{"compound": "zincblende boron nitride", "system": "interstitial hydrogen adjacent to a magnesium dopant on a boron site, charge 0, nearly C3v symmetry, local vibrational mode: the only one, mainly a stretch of N-H", "method": "HSE06 at r²SCAN's lattice", "wave number within the harmonic approximation [cm⁻¹]": 3596}
{"compound": "non-crystalline In-Zn oxide of metal composition In:Zn = 1:5", "system": "Zn atom (with a share of the trapped electrons; neighbours O at 2.00, 2.08 and 2.18 Å; nearest metal Zn at 2.53 Å; 1.83 Å from the defect) at an O vacancy holding one H (charge -1; as H on metal; the missing O was bonded to 4 Zn; nearest metals Zn at 1.7 Å, Zn at 1.8 Å, Zn at 1.9 Å, Zn at 2.1 Å and Zn at 3.2 Å)", "method": "LAK on r²SCAN geometries", "remark": "such values missed their lab check; a learned potential made the glass; it may ionize in a larger cell; metals trap two of the electrons, and in HSE06 such forms are almost never as stable as charge +1; the sign means little, as η is near 1", "⁶⁷Zn quadrupole coupling constant (C_Q) [MHz]": -15.8, "electric-field-gradient (EFG) asymmetry η": 0.90}